{"compound": "normal-density SiO2 continuous random network generated by bond switching", "system": "reaction Si-O + NH3 → Si-NH2 + H-O of one molecule with one Si-O bond, mean value for 3 representative bonds", "method": "r²SCAN+rVV10", "remark": "barely checked against measurements; the glass is a bond-switching model; probably about 0.2 eV too low, to judge by coupled cluster on molecules; at some sites the attacked bond doesn't fully break", "barrier height ΔE‡ relative to the infinitely separated molecule and glass [eV]": 1.85}